{"compound": "CuAl2", "space_group": "I4/mcm", "system": "Rh on Cu's site", "method": "DFT (r2SCAN)", "remark": "not checked against measurements", "solution energy of Rh relative to bulk Rh and bulk Cu [eV]": -1.64}
{"compound": "OH-terminated amorphous SiO2 (4.1 OH nm⁻²)", "system": "S atom (in a molecule with no bond to the surface; bonded to H and C; accepting 2 H bonds from O) of intact adsorbed HexSH, adsorbate coverage of 0.69 per nm²", "method": "HSE06 ΔSCF on r2SCAN+rVV10 geometries", "remark": "its lab check passed, but had no case like this; one small patch, and a learned potential made the glass; the surface is metastable, as it has a lower form", "S 2p3/2 XPS peak position on a binding-energy scale zeroed at the adsorbate-free surface's vacuum level and calibrated with one measured line [eV]": 169.20}